DFT results

formula, system, functional, remark, migration barrier (in all three dimensions) [eV]
MgO, "gallium–vacancy pair moving on the magnesium sublattice, singly negative", RPA+ on r2SCAN's orbitals, this method missed its lab check, 2.05